B2GP-PLYP-D3(BJ)//ωB97X-D3(BJ) gives dissociative electron capture by gaseous SnCl3(NH2) to give SnCl2(NH2)⁻ and atomic chlorine (remark: not checked against measurements) a thermochemical reaction threshold ΔE(0 K) of 0.11 eV. rev-vdW-DF2//r2SCAN+rVV10 gives the reaction MoOCl3* + H2 → MoHOCl2* + HCl on a-HfO2 (6.7 OH/nm²) after dissociative adsorption of MoOCl4 into MoOCl3* and Cl* (1.19 nm² supercell) (remark: not checked against measurements; one patch of a glass that a learned potential made; other bonds change too; the precursor's own reaction is doubtful; the reference surface relaxed to a lower form) a ΔE_rxn (separated reactants → adsorbed products) of 0.72 eV, a reaction energy to the fully separated products, referenced to the separated reactants of 1.02 eV and a gaseous product desorption energy of 0.30 eV. r²SCAN gives substitutional P on the Ni site at the Σ3 (112)[1-10] symmetric tilt grain boundary of CsCl-type NiAl (one solute per 0.80 nm² of GB, occupying the Ni site that is most compressed) (remark: not checked against measurements) a solute segregation energy, referenced to a substitutional site in bulk NiAl (negative values favour segregation) of 0.14 eV. r2SCAN+rVV10 with HSE06 band edges predicts that I on P's site in zinc-blende InP [F-43m] (in the growth that favours it most, with chemical potentials relative to the elements of -1.06 eV for I and -0.71 eV for P) (remark: not converged with the cell's size; not checked against measurements) has a formation energy E_f of the defect with charge +2 for a Fermi level at the top of the valence band of -0.32 eV and a formation energy with the Fermi level at midgap of 1.09 eV. r2SCAN+rVV10 gives a Si atom (in F3Si; bonded to 3 F, and to O of the surface) of reacted SiF4 (split into F3Si (on O) and F (on Mo)) on Mo(110)-(2×1) with 0.5 ML of O in threefold hollow sites (areal coverage of 0.89 per square nanometer) (remark: other products may be lower) a bond length d(Si-F) of 1.56 Å, an interatomic distance of the Si-O bond (adsorbate to substrate) of 1.63 Å and a height h above the top non-H atom of the adsorbate-free slab of 1.9 Å. unimolecular rate theory on ωB97M(2)//PBE0-D3(BJ) gives gaseous Al(CH2CHCH2)Cl2 (partial pressure 10 Pa in 100 Pa of N2) (remark: the same calculation in ωB97M-V missed its lab check on main-group rates) a common logarithm of the upper bound to the total one-step unimolecular thermal decomposition rate in s⁻¹ at 100 °C of -15.0, a common logarithm of the upper bound to the total one-step unimolecular thermal decomposition rate in s⁻¹ at 200 °C of -9.1, a common logarithm of the upper bound to the total one-step unimolecular thermal decomposition rate in s⁻¹ at 300 °C of -5.3, a common logarithm of the upper bound to the total one-step unimolecular thermal decomposition rate in s⁻¹ at 400 °C of -2.5 and a T(k_tot,upper = 0.01 s⁻¹) for one-step unimolecular decomposition of 420 °C. ωB97M-V//ωB97X-D3(BJ) predicts that gaseous TaCl4(NMe2) (name: tetrachloro(dimethylamido)tantalum) has a N 2p character of the orbital vacated on vertical ionization of 53 %, a Cl 3p character of the orbital vacated on vertical ionization of 21 %, a H 1s character of the orbital vacated on vertical ionization of 13 %, a Ta 5d character of the orbital vacated on vertical ionization of 7 %, a C 2p character of the orbital vacated on vertical ionization of 5 % and an RMS radius of the orbital vacated by vertical ionization of 2.0 Å. r²SCAN gives an O atom (bonded to 2 In, 1 Ga and 1 Zn; 3.35 Å from the defect) at interstitial H (charge -1; as a hydroxyl; nearest metals In at 2.5 Å, In at 2.8 Å, In at 2.8 Å, Ga at 2.8 Å and Zn at 2.9 Å) in amorphous 10:1:1 indium-gallium-zinc oxide (remark: not checked against measurements; a learned potential made the glass; it may ionize in a larger cell; metals trap two of the electrons, and in HSE06 such forms are almost never as stable as charge +1; includes a lasting rearrangement of the glass; without the cell's charged background, about 0.2 eV higher per unit of positive charge; with the core hole its sign may differ) an O 1s XPS binding energy shift (initial-state approximation) referenced to the mean of all O sites in the defect-free film of 0.19 eV and an initial-state O 1s core-level shift (CLS) from the same atom's binding energy in the pristine structure of -0.01 eV. GGA-PBEsol predicts that diffusion of the Ni vacancy along the Σ3 (111)[1-10] symmetric tilt grain boundary in fluorite NiSi2 (remark: not checked against measurements) has a point-defect segregation energy from bulk NiSi2 (negative if exothermic) of -0.09 eV. B2GP-PLYP-D3(BJ)//ωB97X-D3(BJ) gives gaseous AuCl(PMe3) (name: chloro(trimethylphosphine)gold) (remark: not checked against measurements) a vertical ionization energy of 9.04 eV and an adiabatic ionization potential of 8.86 eV. HSE06 on r2SCAN geometries gives an O atom (bonded to 1 In and 3 Zn at 1.92 to 2.16 Å) in amorphous In-Zn oxide (In:Zn = 1:5) (defect-free, quenched sample 2) (remark: such values missed their lab check; a learned potential made the glass) a C_Q (e²qQ/h) of ¹⁷O of 2.58 MHz. HSE predicts that a single N-for-O substitution in a low-density model of amorphous InGaZnO4 at 5.53 g/cm³ (nearest neighbors of the original O atom: Zn (1.82 Å), Ga (1.90 Å), In (2.21 Å), In (2.49 Å), EF = EC, vs. ½N2 and ½O2) (remark: a learned potential made the glass; not checked against measurements, and a related check on crystals missed; a single hole may be bound too weakly; one site in one model) has a defect formation energy E^f[X^q] for q = 0 of 4.70 eV. PBE0-D3(BJ)//ωB97X-D3(BJ) predicts that the gas-phase dissociative ionization e⁻ + Si(O)HMe → SiHMe + O⁺ + 2 e⁻ (remark: not checked against measurements) has a thermochemical reaction threshold ΔE(0 K) of 20.18 eV. DD-r2SCAN gives an O monovacancy (V_O) in A-type lanthanum(III) oxide (4-fold La-coordinated O site, mean distance 2.39 Å, total magnetic moment 0 μB for q = +2 and 1 μB for q = +1, metastable configuration for q = +1) (remark: such values missed their lab check) a PL band width W(0 K) for electron capture by the +2 state of 0.46 eV. r2SCAN+rVV10 predicts that an isolated Re adatom on W(110) (remark: this method missed its lab check on barriers) has a lowest-barrier direction's hop activation energy of 1.056 eV. GGA-PBEsol gives interstitial nitrogen in a monoclinic HfO2(001) stack between TiN(111) electrodes (distance to the outermost electrode plane 1.4 Å, interface 1, sheet density 6.3×10¹³ cm⁻²) (remark: one site in one model; the oxide holds a little charge at the Fermi level; only its sign was checked against measurements) an electron Schottky barrier shift (positive if the effective work function rises) of -0.02 eV. scalar-relativistic LDA predicts that the niobium–rhenium neutral-atom pair in isolation (collision treated classically, repulsive wall only, lowest state found, as a function of relative translational energy) (remark: not checked against measurements) has a transport cross section at 100 eV of 4.60 Å², a transport cross section at 300 eV of 3.18 Å², a transport cross section at 1000 eV of 1.91 Å² and a transport cross section at 3000 eV of 1.07 Å². ωB97M(2) with measured sublimation enthalpies and rev-vdW-DF2's formation energy of the solid gives the reaction Sc(Me-amd)3(g) + 3/2 [AlI3]2(g) + 3 H2(g) → Al3Sc(s) + 3 CH3CHNCH3(g) + 3 HCN(g) + 9 HI(g) (Me-amd: N,N'-dimethylacetamidinate) (remark: the same calculation in ωB97M-V missed its lab check) an enthalpy of reaction at 298 K of 17.24 eV. r²SCAN predicts that F at the coincidence interface of Ir(111) with O-terminated α-quartz SiO2(0001) (one solute atom per 0.83 nm², matched at 13:4 surface cells, rotated by 13.9°, SiO2 strained by -0.4% and -0.4%) (remark: not checked against measurements; an idealized interface, with no sites tried inside the SiO2; the partner has distorted; a lower, rearranged form isn't counted; the fracture surfaces are metastable; the bare oxygen-rich face may have a lower form) has a fracture-surface segregation energy of a solute in Ir, from a bulk substitutional site to the Ir fracture surface, negative if bound of -4.34 eV. RPBE//r2SCAN+rVV10 gives the removal of one surface atom as Cu(g) on bare Cu(100) following hydrogen adsorption, 3.9 × 10¹⁴ cm⁻² H added (1.01 nm² surface cell) (remark: not checked against measurements; an upper bound) a removal energy at the easiest site found, with any ligands taken from the surface of 3.13 eV. PBE0-D3(BJ) predicts that the gas-phase reaction AlCpMe2 → AlCpMe + Me (remark: not checked against measurements) has a bond dissociation energy at 298 K (as an enthalpy) of 310.3 kJ/mol and an entropy of reaction at 298 K and 1 bar of 149 J/(mol K). PBE0-D3(BJ)//ωB97X-D3(BJ) gives the gas-phase reaction MoH2Cp2 + HOSiH2OSiH2OH → MoH(OSiH2OSiH2OH)Cp2 + H2 (path: proton relay through the neighboring OH; second reactant: a molecular model of a pair of neighbouring silanols; surface modeled: silica) (remark: not checked against measurements; the direct proton transfer may be lower) an activation enthalpy at 298 K relative to the separated reactants on the singlet surface of 150.9 kJ/mol. optB88-vdW//rev-vdW-DF2 gives the reaction SiH2Cl* → SiHCl* + H* on Rh(211) (remark: the same calculation in rev-vdW-DF2 missed its lab check; a bond is so stretched that an adsorbate may be little more than its pieces) a transition-state energy relative to the adsorbed reactant of 0.00 eV. HSE06 (relaxed in HSE06) + transition-state theory with r2SCAN prefactors predicts that oxygen vacancy in amorphous In–Ga–Zn–O (In:Ga:Zn = 1:1:2) (average of all samples) (remark: a learned potential made the glass; not checked against measurements) has a log10 defect diffusivity (cm²/s), 100 °C, EF at conduction band minimum, trapping at q = 0 of -19.4, a log10 defect diffusivity (cm²/s), 200 °C, EF at conduction band minimum, trapping at q = 0 of -15.5, a log10 defect diffusivity (cm²/s), 300 °C, EF at conduction band minimum, trapping at q = 0 of -13.0 and a log10 defect diffusivity (cm²/s), 400 °C, EF at conduction band minimum, trapping at q = 0 of -11.3. transition-state theory on r2SCAN+rVV10 predicts that tetrakis(dimethylamido)hafnium adsorbed on a full inhibitor layer of pivalic acid (bound by tBuCOOH + OH* → C5H9O2* + H2O; 2.8 per nm²), less one molecule per cell, on a-SiO2 slab with 4.1 surface OH per nm² (1.45 nm² supercell) (remark: not checked against measurements; one patch of a glass that a learned potential made; the slab has a lower form; with estimated vibrations) has an Arrhenius activation energy Ea,des for desorption of the intact molecule, T = 250 °C of 0.84 eV, a log10 of the desorption prefactor of the molecularly adsorbed species in s⁻¹ at 250 °C of 19.1, a decadic logarithm of the molecular desorption rate constant in s⁻¹ at 150 °C of 9.1, a decadic logarithm of the molecular desorption rate constant in s⁻¹ at 250 °C of 11.0 and a decadic logarithm of the molecular desorption rate constant in s⁻¹ at 350 °C of 12.3. HSE06 on r2SCAN geometries predicts that the metal atom (of those within 4 Å) whose 1s level changes most at interstitial H (charge +1) in non-crystalline In2O3 (remark: such values missed their lab check, which had only other elements; a learned potential made the glass; some sites aren't minima in HSE06; some sites include a lasting rearrangement of the glass) has an absolute value of C_Q(¹¹⁵In), averaged over 16 In-occupied sites of 216 MHz, a ¹¹⁵In C_Q magnitude (min. of 16 In sites) of 84 MHz, a largest absolute ¹¹⁵In quadrupole coupling constant C_Q among 16 sites where the atom is In of 299 MHz, a ¹¹⁵In C_Q magnitude std. dev. (1σ, 16 In sites) of 65 MHz, a ¹¹⁵In C_Q magnitude (mean of the 8 sites with 5 O neighbors) of 231 MHz and a ¹¹⁵In C_Q magnitude (mean of the 7 sites with 6 O neighbors) of 195 MHz. transition-state theory on optB88-vdW//r2SCAN+rVV10 predicts that HfI4 adsorbed on a full inhibitor layer of 3-hexyne (bound by hexyne → C6H9* + ½ H2; 3.2 per nm²), less one molecule per cell, on clean Ru(0001) (A = 1.57 nm², P = 10 Pa) (remark: not checked against measurements; it binds more strongly between the inhibitors; with estimated vibrations) has a log10 θeq of the intact molecule at 250 °C, neglecting reactions of -8.6. r²SCAN gives interstitial H near the interface of nitrided SiO2 on the polar faces of 4H-SiC (1.9 Å into the amorphous SiO2 from interface 1, the Si face, (0001), of 4H-SiC against nitrided SiO2, bonded to 1 N at charge +1, bonded to 1 Si at charge -1) (remark: one site in one model; the same calculation in HSE06 missed its lab check) a +1/-1 trap level above the valence band edge of 4H-SiC of 1.83 eV. r2SCAN + T-matrix and Boltzmann transport gives Mg-site Ni (Ni_Mg) in MgO (magnesia) (defects of charge +2 at 1 × 10²⁰ cm⁻³, no scattering by free electrons or holes) (remark: this method missed its lab check on dopants that give free carriers) a κL (300 K, defect mass perturbation only) of 46.5 W/m-K. HSE06-D3(BJ)//r2SCAN+rVV10 predicts that the reaction O-[C3H9Si]* + MoOCl4 → O-MoCl4(O[C3H9Si])* at a full inhibitor layer of (dimethylamino)trimethylsilane (bound by SiMe3(NMe2) + H* → SiC3H9* + C2H7N; 2.7 per nm²) on a-Al2O3 slab with 7.2 surface OH per nm² (1.11 nm² supercell) (remark: not checked against measurements; an unconfirmed saddle; one patch of a glass that a learned potential made; the slab has a lower form) has an apparent barrier (transition state vs. separated reactants) of 1.01 eV and an activation barrier from the adsorbed state of 1.88 eV. r2SCAN + Boltzmann transport with a constant relaxation time predicts that HfCoP [Pnma, no. 62] (after r2SCAN structural relaxation, unit cell with b < a < c) (remark: this method missed its lab check on Hall coefficients for a constant mean free path; its Fermi surface is small, so slight doping could change this greatly) has an ordinary Hall coefficient R0 at 295 K in a weak field parallel to a (negative for electron-like carriers) of -235 ×10⁻¹⁰ m³/C, an ordinary RH at 295 K (H ∥ b, low-field limit, negative if electron-like) of 10.4 ×10⁻¹⁰ m³/C, a low-field ordinary RH (295 K, H ∥ c) of 123 ×10⁻¹⁰ m³/C and an ordinary Hall effect (OHE) coefficient averaged over orientations at 295 K (weak field, negative for electrons) of -33.7 ×10⁻¹⁰ m³/C. HSE06 on r2SCAN+rVV10 geometries predicts that layered hexagonal (held flat) AlN with La on 16.7% of the cation sites (clamped to the wurtzite phase's (0001) plane at -1% biaxial strain, one quasi-random Al40La8N48 cell) (remark: not checked against measurements) has an energy of the highest occupied state measured from the wurtzite film's, with the anions as the common reference of 0.28 eV and a conduction band minimum relative to that of the wurtzite film, aligned at the anions of -0.59 eV.